According to HSE06 on r2SCAN geometries, a Ga atom (neighbours O at 1.79, 1.86 and 1.90 Å; H at 1.59 Å; nearest metal Ga at 3.05 Å; 1.59 Å from the defect) at an O vacancy holding one H (charge 0; as H on metal; the missing O was bonded to 3 Ga; nearest metals Ga at 1.8 Å, Ga at 2.0 Å, Ga at 2.1 Å, Ga at 3.2 Å and Ga at 3.4 Å) in amorphous Ga-Zn-O with Ga:Zn = 5:1 (remark: a learned potential made the glass; it may ionize in a larger cell; this form is never the stable one in HSE06) has an integrated s spin density within the atom's PAW sphere of 0.006 electrons, a p spin population ρ_p inside the atom's PAW sphere of 0.010 electrons and an atomic d spin population ρ_d within the PAW radius of 0.006 electrons.
According to HSE06 on r2SCAN geometries, a Zn atom (neighbours O at 2.00, 2.02, 2.03 and 2.07 Å; H at 1.69 Å; nearest metal In at 3.03 Å; 1.69 Å from the defect) at interstitial H (charge 0; as H on metal; nearest metals Zn at 1.7 Å, Zn at 1.8 Å, Zn at 2.9 Å, In at 3.1 Å and Zn at 3.2 Å) in amorphous In-Zn oxide (In:Zn = 1:2) (remark: a learned potential made the glass; this form is never the stable one in HSE06) has an integrated s spin density within the atom's PAW sphere of -0.013 electrons, a p spin population ρ_p inside the atom's PAW sphere of 0.011 electrons and an atomic d spin population ρ_d within the PAW radius of 0.078 electrons.
According to DFT-r2SCAN, an O atom (neighbours Ga at 1.83 Å (which has 4 O), In at 2.10 Å (3 O), In at 2.23 Å (6 O); 4.22 Å from the defect) at an O vacancy holding one H (charge 0; as H on metal; the missing O was bonded to 2 In and 1 Zn; nearest metals Zn at 1.9 Å, In at 2.2 Å, In at 2.2 Å, In at 3.2 Å and Zn at 3.2 Å) in amorphous InGaZnO4 of low density (5.53 g/cm³) (remark: a learned potential made the glass; it may ionize in a larger cell; this form is never the stable one in HSE06) has an integrated s spin density within the atom's PAW sphere of 0.009 electrons and a p spin population ρ_p inside the atom's PAW sphere of 0.057 electrons.
At the HSE06 on r2SCAN geometries level, an In atom (neighbours O at 2.07, 2.08, 2.18, 2.27 and 2.29 Å; nearest metal In at 3.12 Å; 4.51 Å from the defect) at an O vacancy (charge +1; the missing O was bonded to 3 In; nearest metals In at 2.0 Å, In at 2.1 Å, In at 2.5 Å, Zn at 3.4 Å and Ga at 3.5 Å) in amorphous InGaZnO_x (In/Ga/Zn molar ratio 2/3/1) (remark: a learned potential made the glass; this form is never the stable one in HSE06) shows an integrated s spin density within the atom's PAW sphere of 0.005 electrons, a p spin population ρ_p inside the atom's PAW sphere of 0.001 electrons and an atomic d spin population ρ_d within the PAW radius of 0.001 electrons.
At the DFT-r2SCAN level, a Ga atom (neighbours O at 1.94, 1.96, 1.97, 2.02 and 2.24 Å; H at 1.65 Å; nearest metal Ga at 2.94 Å; 1.65 Å from the defect) at an O vacancy holding one H (charge 0; as H on metal; the missing O was bonded to 3 Ga; nearest metals Ga at 1.7 Å, Ga at 1.8 Å, Ga at 1.9 Å, Ga at 3.3 Å and Ga at 3.3 Å) in amorphous-phase Ga2O3 (remark: a learned potential made the glass; this form is never the stable one in HSE06) shows an integrated s spin density within the atom's PAW sphere of 0.029 electrons, a p spin population ρ_p inside the atom's PAW sphere of 0.027 electrons and an atomic d spin population ρ_d within the PAW radius of 0.007 electrons.
According to HSE06 on r2SCAN geometries, an O atom (neighbours Ga at 1.82 Å (which has 3 O), Zn at 1.88 Å (3 O), Zn at 1.90 Å (4 O); 2.79 Å from the defect) at an O vacancy (charge +1; the missing O was bonded to 2 Ga and 1 Zn; nearest metals Ga at 1.7 Å, Ga at 1.7 Å, Zn at 2.0 Å, Zn at 3.1 Å and Zn at 3.5 Å) in amorphous InGaZnO_x (In/Ga/Zn molar ratio 1/3/6) (remark: a learned potential made the glass; this form is never the stable one in HSE06) has an integrated s spin density within the atom's PAW sphere of 0.008 electrons and a p spin population ρ_p inside the atom's PAW sphere of 0.047 electrons.
According to DFT-r2SCAN, a Ga atom (neighbours O at 1.81, 1.84, 2.01 and 2.04 Å; nearest metal Ga at 2.82 Å; 3.49 Å from the defect) at an O vacancy (charge +1; the missing O was bonded to 3 Ga; nearest metals Ga at 1.5 Å, Ga at 1.9 Å, Ga at 2.1 Å, Ga at 3.2 Å and Ga at 3.5 Å) in amorphous In-Ga-O with In:Ga = 1:5 (remark: a learned potential made the glass; this form is never the stable one in HSE06) has an integrated s spin density within the atom's PAW sphere of 0.005 electrons, a p spin population ρ_p inside the atom's PAW sphere of 0.007 electrons and an atomic d spin population ρ_d within the PAW radius of 0.002 electrons.
According to HSE06 on r2SCAN geometries, an O atom (neighbours Zn at 1.93 Å (which has 4 O), Zn at 2.01 Å (4 O), In at 2.13 Å (6 O), Zn at 2.14 Å (4 O); H at 2.17 Å; 2.17 Å from the defect) with the most spin in its sphere at interstitial H (charge 0; as H on metal; nearest metals Zn at 1.6 Å, Zn at 1.7 Å, Zn at 1.9 Å, Zn at 3.2 Å and Zn at 3.2 Å) in amorphous InGaZnO_x (In/Ga/Zn molar ratio 2/1/3) (remark: a learned potential made the glass; the structure isn't a minimum in HSE06; this form is never the stable one in HSE06) has an integrated s spin density within the atom's PAW sphere of 0.008 electrons and a p spin population ρ_p inside the atom's PAW sphere of 0.180 electrons.
According to DFT-r2SCAN, an O atom (neighbours Ga at 1.83 Å (which has 4 O), Ga at 1.83 Å (3 O), Zn at 2.06 Å (5 O); 3.17 Å from the defect) at an O vacancy (charge +1; the missing O was bonded to 3 Ga; nearest metals Ga at 1.9 Å, Ga at 2.1 Å, Ga at 2.4 Å, Ga at 2.8 Å and Zn at 3.1 Å) in amorphous Ga-Zn oxide (Ga:Zn = 2:1) (remark: a learned potential made the glass; this form is never the stable one in HSE06) has an integrated s spin density within the atom's PAW sphere of 0.005 electrons and a p spin population ρ_p inside the atom's PAW sphere of 0.048 electrons.
At the DFT-r2SCAN level, an In atom (neighbours O at 2.09, 2.11, 2.15, 2.17 and 2.34 Å; nearest metal Ga at 3.04 Å; 4.83 Å from the defect) at an O vacancy holding two H (charge +1; as H2; the missing O was bonded to 1 In, 1 Ga and 1 Zn; nearest metals Ga at 2.0 Å, Zn at 2.0 Å, In at 2.9 Å, Ga at 3.1 Å and Ga at 3.2 Å) in amorphous InGaZnO_x (In/Ga/Zn molar ratio 1/2/1) (remark: a learned potential made the glass; this form is never the stable one in HSE06) shows an integrated s spin density within the atom's PAW sphere of 0.004 electrons, a p spin population ρ_p inside the atom's PAW sphere of 0.000 electrons and an atomic d spin population ρ_d within the PAW radius of 0.000 electrons.
At the DFT-r2SCAN level, a Zn atom (neighbours O at 1.92, 1.94 and 2.04 Å; nearest metal Ga at 2.62 Å; 4.61 Å from the defect) at an O vacancy holding one H (charge 0; as H on metal; the missing O was bonded to 3 In and 1 Ga; nearest metals In at 1.8 Å, In at 2.4 Å, Ga at 2.5 Å, In at 3.5 Å and In at 3.6 Å) in amorphous InGaZnO_x (In/Ga/Zn molar ratio 2/1/1) (remark: a learned potential made the glass; this form is never the stable one in HSE06) shows an integrated s spin density within the atom's PAW sphere of 0.059 electrons, a p spin population ρ_p inside the atom's PAW sphere of 0.069 electrons and an atomic d spin population ρ_d within the PAW radius of 0.011 electrons.
According to DFT-r2SCAN, a Zn atom (neighbours O at 1.97, 1.98 and 1.98 Å; nearest metal Zn at 2.79 Å; 1.88 Å from the defect) at an O vacancy (charge +1; the missing O was bonded to 4 Zn; nearest metals Zn at 1.9 Å, Zn at 1.9 Å, Zn at 2.0 Å, Zn at 2.1 Å and Zn at 3.5 Å) in amorphous In-Zn-O with In:Zn = 1:5 (remark: a learned potential made the glass; it may ionize in a larger cell; this form is never the stable one in HSE06) has an integrated s spin density within the atom's PAW sphere of 0.038 electrons, a p spin population ρ_p inside the atom's PAW sphere of 0.033 electrons and an atomic d spin population ρ_d within the PAW radius of 0.005 electrons.
At the DFT-r2SCAN level, an In atom (neighbours O at 2.10, 2.16, 2.17, 2.20 and 2.21 Å; nearest metal Zn at 3.05 Å; 2.19 Å from the defect) at an O vacancy (charge +1; the missing O was bonded to 3 In; nearest metals In at 2.2 Å, In at 2.2 Å, In at 2.4 Å, Zn at 3.2 Å and Zn at 3.4 Å) in amorphous In-Zn-O with In:Zn = 1:1 (remark: a learned potential made the glass; it may ionize in a larger cell; this form is never the stable one in HSE06) shows an integrated s spin density within the atom's PAW sphere of 0.032 electrons, a p spin population ρ_p inside the atom's PAW sphere of 0.024 electrons and an atomic d spin population ρ_d within the PAW radius of 0.006 electrons.
At the DFT-r2SCAN level, an In atom (neighbours O at 2.10, 2.13, 2.13, 2.18 and 2.19 Å; H at 2.12 Å; nearest metal Zn at 3.07 Å; 2.12 Å from the defect) at interstitial H (charge 0; as H on metal; nearest metals In at 2.0 Å, In at 2.1 Å, Zn at 3.1 Å, In at 3.2 Å and In at 3.5 Å) in amorphous In-Zn-O with In:Zn = 5:1 (remark: a learned potential made the glass; the structure isn't a minimum in HSE06; this form is never the stable one in HSE06) shows an integrated s spin density within the atom's PAW sphere of -0.010 electrons, a p spin population ρ_p inside the atom's PAW sphere of 0.000 electrons and an atomic d spin population ρ_d within the PAW radius of 0.017 electrons.
According to LAK on r2SCAN geometries, an O atom (neighbours Zn at 2.00 Å (which has 3 O), In at 2.11 Å (5 O), Zn at 2.17 Å (5 O), In at 2.31 Å (6 O); 2.94 Å from the defect) at an O vacancy (charge +1; the missing O was bonded to 4 Zn; nearest metals Zn at 1.8 Å, Zn at 1.8 Å, Zn at 1.9 Å, Zn at 2.1 Å and Ga at 3.4 Å) in amorphous InGaZnO_x (In/Ga/Zn molar ratio 5/1/6) (remark: a learned potential made the glass; it may ionize in a larger cell; this form is never the stable one in HSE06) has an integrated s spin density within the atom's PAW sphere of 0.004 electrons and a p spin population ρ_p inside the atom's PAW sphere of 0.039 electrons.
At the HSE06 on r2SCAN geometries level, an In atom (neighbours O at 2.02, 2.15, 2.18, 2.18, 2.24 and 2.25 Å; nearest metal In at 3.13 Å; 5.2 Å from the defect) at an O vacancy holding one H (charge 0; as H on metal; the missing O was bonded to 3 Ga; nearest metals Ga at 1.8 Å, In at 2.0 Å, Ga at 2.7 Å, Ga at 3.3 Å and Ga at 3.4 Å) in amorphous In-Ga-O with In:Ga = 1:1 (remark: a learned potential made the glass; this form is never the stable one in HSE06) shows an integrated s spin density within the atom's PAW sphere of 0.002 electrons, a p spin population ρ_p inside the atom's PAW sphere of 0.002 electrons and an atomic d spin population ρ_d within the PAW radius of 0.001 electrons.
At the HSE06 on r2SCAN geometries level, an In atom (neighbours O at 2.06, 2.07, 2.23 and 2.26 Å; nearest metal In at 2.89 Å; 2.14 Å from the defect) with the most spin in its sphere at an O vacancy (charge +1; the missing O was bonded to 3 In; nearest metals In at 2.1 Å, In at 2.1 Å, In at 2.5 Å, Zn at 2.9 Å and In at 3.3 Å) in amorphous InGaZnO_x (In/Ga/Zn molar ratio 4/2/3) (remark: a learned potential made the glass; it may ionize in a larger cell; this form is never the stable one in HSE06) shows an integrated s spin density within the atom's PAW sphere of 0.071 electrons, a p spin population ρ_p inside the atom's PAW sphere of 0.026 electrons and an atomic d spin population ρ_d within the PAW radius of 0.015 electrons.
At the LAK on r2SCAN geometries level, a Zn atom (neighbours O at 1.87, 1.91 and 2.06 Å; nearest metal Ga at 2.66 Å; 1.68 Å from the defect) at an O vacancy holding one H (charge 0; as H on metal; the missing O was bonded to 1 Ga and 3 Zn; nearest metals Zn at 1.7 Å, Ga at 1.8 Å, Zn at 2.0 Å, In at 3.2 Å and Ga at 3.5 Å) in amorphous InGaZnO_x (In/Ga/Zn molar ratio 3/2/1) (remark: a learned potential made the glass; this form is never the stable one in HSE06) shows an integrated s spin density within the atom's PAW sphere of 0.034 electrons, a p spin population ρ_p inside the atom's PAW sphere of 0.050 electrons and an atomic d spin population ρ_d within the PAW radius of 0.020 electrons.
At the LAK on r2SCAN geometries level, an In atom (neighbours O at 2.09, 2.14, 2.16, 2.19 and 2.25 Å; nearest metal In at 3.24 Å; 4.52 Å from the defect) at an O vacancy (charge +1; the missing O was bonded to 1 In and 3 Zn; nearest metals In at 2.1 Å, Zn at 2.2 Å, Zn at 2.5 Å, Zn at 2.7 Å and Zn at 3.3 Å) in amorphous In-Ga-Zn oxide (In:Ga:Zn = 3:1:1) (remark: a learned potential made the glass; it may ionize in a larger cell; this form is never the stable one in HSE06) shows an integrated s spin density within the atom's PAW sphere of 0.005 electrons, a p spin population ρ_p inside the atom's PAW sphere of 0.000 electrons and an atomic d spin population ρ_d within the PAW radius of 0.000 electrons.
According to DFT-r2SCAN, an In atom (neighbours O at 2.05, 2.11, 2.13, 2.13, 2.16 and 2.39 Å; nearest metal Ga at 3.10 Å; 4.7 Å from the defect) at an O vacancy holding one H (charge 0; as H on metal; the missing O was bonded to 2 In and 1 Ga; nearest metals Ga at 1.8 Å, In at 2.2 Å, In at 2.3 Å, Ga at 3.0 Å and Ga at 3.4 Å) in amorphous In-Ga-O with In:Ga = 1:2 (remark: a learned potential made the glass; this form is never the stable one in HSE06) has an integrated s spin density within the atom's PAW sphere of 0.002 electrons, a p spin population ρ_p inside the atom's PAW sphere of 0.001 electrons and an atomic d spin population ρ_d within the PAW radius of 0.001 electrons.
At the DFT-r2SCAN level, an H atom (neighbours Ga at 1.83 Å (which has 4 O), In at 2.03 Å (4 O), In at 2.43 Å (5 O); nearest O at 2.47 and 2.56 Å) at an O vacancy holding one H (charge 0; as H on metal; the missing O was bonded to 2 In and 1 Ga; nearest metals Ga at 1.9 Å, In at 2.2 Å, In at 2.3 Å, In at 3.4 Å and In at 3.5 Å) in amorphous In-Ga oxide (In:Ga = 2:1) (remark: a learned potential made the glass; this form is never the stable one in HSE06) shows an integrated s spin density within the atom's PAW sphere of 0.006 electrons.
According to HSE06 on r2SCAN geometries, a Zn atom (neighbours O at 1.95, 1.96, 1.98 and 2.00 Å; nearest metal Zn at 2.75 Å; 4.33 Å from the defect) at an O vacancy (charge +1; the missing O was bonded to 1 Ga and 3 Zn; nearest metals Ga at 1.7 Å, Zn at 1.8 Å, Zn at 2.8 Å, Zn at 2.8 Å and Zn at 3.1 Å) in amorphous Ga-Zn-O with Ga:Zn = 1:5 (remark: a learned potential made the glass; this form is never the stable one in HSE06) has an integrated s spin density within the atom's PAW sphere of 0.003 electrons, a p spin population ρ_p inside the atom's PAW sphere of 0.003 electrons and an atomic d spin population ρ_d within the PAW radius of 0.002 electrons.
At the HSE06 on r2SCAN geometries level, an In atom (neighbours O at 2.09, 2.10, 2.16, 2.19 and 2.23 Å; nearest metal Ga at 3.16 Å; 2.49 Å from the defect) at an O vacancy (charge +1; the missing O was bonded to 3 In and 1 Ga; nearest metals Ga at 1.8 Å, In at 2.4 Å, In at 2.5 Å, In at 2.6 Å and Zn at 3.0 Å) in amorphous InGaZnO_x (In/Ga/Zn molar ratio 1/3/2) (remark: a learned potential made the glass; this form is never the stable one in HSE06) shows an integrated s spin density within the atom's PAW sphere of 0.004 electrons, a p spin population ρ_p inside the atom's PAW sphere of 0.001 electrons and an atomic d spin population ρ_d within the PAW radius of 0.002 electrons.
At the HSE06 on r2SCAN geometries level, a Ga atom (neighbours O at 1.83, 1.85 and 1.88 Å; nearest metal Zn at 2.83 Å; 1.68 Å from the defect) with the most spin in its sphere at an O vacancy (charge +1; the missing O was bonded to 1 In, 1 Ga and 1 Zn; nearest metals Ga at 1.7 Å, Zn at 2.0 Å, In at 2.1 Å, In at 3.3 Å and Zn at 3.4 Å) in amorphous In-Ga-Zn oxide (In:Ga:Zn = 2:1:2) (remark: a learned potential made the glass; the structure isn't a minimum in HSE06; this form is never the stable one in HSE06) shows an integrated s spin density within the atom's PAW sphere of 0.062 electrons, a p spin population ρ_p inside the atom's PAW sphere of 0.086 electrons and an atomic d spin population ρ_d within the PAW radius of 0.009 electrons.
At the DFT-r2SCAN level, a Ga atom (neighbours O at 1.81, 1.83, 1.86 and 1.91 Å; nearest metal Zn at 2.91 Å; 3.21 Å from the defect) at interstitial H (charge 0; as H on metal; nearest metals Zn at 1.7 Å, Zn at 1.9 Å, Zn at 2.9 Å, Zn at 3.0 Å and Ga at 3.1 Å) in amorphous Ga-Zn-O with Ga:Zn = 1:2 (remark: a learned potential made the glass; this form is never the stable one in HSE06) shows an integrated s spin density within the atom's PAW sphere of -0.002 electrons, a p spin population ρ_p inside the atom's PAW sphere of -0.002 electrons and an atomic d spin population ρ_d within the PAW radius of 0.002 electrons.